DFT results

## 3R-CuGaO2, +1.12% shear strain between [1-100] and [0001]
GGA-PBEsol results
remark: doubtful
orientationally averaged effective hole mass (harmonic average): 1.542 m_e

## Na4CdAs2 in R-3m, rhombohedral
TASK results
orientationally averaged effective hole mass (harmonic average): 0.993 m_e

## C4H10NO5Re in Pca2_1, orthorhombic, at 2 GPa
r2SCAN+D3(BJ) results
remark: doubtful
orientationally averaged effective hole mass (harmonic average): 5.421 m_e

## ZrTiNi2Si2 in P-4m2, tetragonal
vdW-DF-cx results
remark: doubtful
orientationally averaged effective hole mass (harmonic average): 1.022 m_e

## SrO2 in I4/mmm, at 6 GPa
LDA results
orientationally averaged effective hole mass (harmonic average): 2.217 m_e

## Sn4HfS4Se6 in P3m1, trigonal
r2SCAN+D3(BJ) results
orientationally averaged effective hole mass (harmonic average): 0.631 m_e

## MgHfO3 in P4mm, tetragonal
r²SCAN results
remark: doubtful
orientationally averaged effective hole mass (harmonic average): 1.736 m_e

## AgZnPS2O2 in C2, monoclinic
SG4 results
orientationally averaged effective hole mass (harmonic average): 0.998 m_e